Calculated properties

Sc6YGaO12 [R-3]
functional: LDA
remark: doubtful: it includes the strain energy of another functional's geometry
ΔH_mix relative to Sc3YO6 (R-3) and Sc3GaO6 (R-3): -20.56 meV/atom